Simulation summary

1. monoclinic HgCdZn3SeTe4 in Pm, uniaxial strain ε = -1.5% along [010]: SevenNet-l3i5 (machine-learned potential) energy relative to the unstrained cell 0.896 meV/atom, uniaxial stress, positive in tension -0.614 GPa
2. orthorhombic TiCu2Se2Te in Imm2, (001) biaxial strain, ε = +3%: GGA-PBEsol energy relative to the unstrained cell 6.546 meV/atom, mean in-plane stress, positive in tension 1.622 GPa